Computed values

formula & space group & method & mean interatomic distance between barium and its 7 nearest neighbouring atoms [Å] & mean interatomic distance between strontium and its 7 nearest neighbouring atoms [Å] \\
\hline
Ba5SrPd4Cd4 & C2/m & DFT (r2SCAN) & 3.444 & 3.554 \\